Simulation summary

formula	symmetry	case	functional	result	experimental value
GeSi5N8	Pm	neutral Ge-on-Si antisite (site 2 of 5), 28-atom cell, from the pure elements	PET-OMat-S (machine-learned potential)	formation energy 2.7 eV	-
CsCl-type ruthenium monoaluminide	-	B_i[0], 32-atom cell	DFT (PBEsol)	largest host-atom relaxation distance 0.470 Å	-
CoNiSi4	#12	(100) facet, 6.2 Å film	PET-OMat-S (machine-learned potential)	surface energy σ 1.3 J m-2	-
Be4TiV	#216	-	SevenNet-0 (machine-learned potential)	G_H 55.31 GPa; aggregate Young's modulus Y (VRH) 144.6 GPa; stiffness matrix element C11 201.7 GPa; stiffness matrix element C12 86.36 GPa; stiffness matrix element C44 53.78 GPa	-
PtPd2	#139	(001) facet, 17.8 Å film	DFT (PBE)	work function φ 5.0 eV	-
3C-carborundum	-	P_Si, 1 in 27	DFT (PBEsol)	calculated widest gap in the density of states around E_F 1.221 eV; calculated HOMO-LUMO gap 0.000 eV	undoped SiC (3C, F-43m): band gap 2.2 eV (298 K)
NbW2MoS8	#187	v_S[0] (site 2 of 4), 36-atom cell	GFN1-xTB (tight binding)	density of states within about 0.4 eV of the Fermi energy 0.278 states/eV per atom	-
PtSSe	#156	two-dimensional (2D) nanosheet, 1 layer	rev-vdW-DF2	calculated energy gap 1.5 eV	-
Rb2K2AlGa3H16	#69	-	DFT (PBEsol)	electron effective mass m* 0.57 m₀	-
WGeSi	#107	v_Si[0], 27-atom cell	vdW-DF2	density of states within about 0.4 eV of the Fermi energy 0.368 states/eV per atom	-
barium dichloride	#189	-	DFT (PBEsol)	formation energy per atom -2.6 eV/atom	BaCl2 (Pnma): formation enthalpy -860 kJ/mol, or -2.97 eV/atom (standard enthalpy, from Born-Haber cycle data)
inverse spinel Mg2SnO4	Imma	Al substituting for Sn, 1 in 4	DFT (LDA)	calculated widest gap in the density of states around E_F 2.531 eV; calculated HOMO-LUMO gap 0.000 eV	-
Sc5InN6	#12	(100) facet, 6.8 Å film	DFT (PBEsol)	calculated energy gap 0.7 eV	-
Ge3SiO8	C2/m	neutral Ge vacancy (site 2 of 2), 36-atom cell, from the pure elements	DFT (PBEsol)	formation energy 11.4 eV	-
RuNbO4	Cmmm	(100) surface, 9.7 Å film	DFT (PBEsol)	work function φ 4.8 eV	-
HfZrCl8	P2	-	PBE+D3(BJ)	atomic volume 27 Å³/atom	-